At the r2SCAN+U level, Cd6NiO8 [No. 225] shows a heat of formation of -1.21 eV per atom.
At the r2SCAN level, Sc2Ni2Ge3 [No. 63] shows a bulk modulus K of 126 GPa.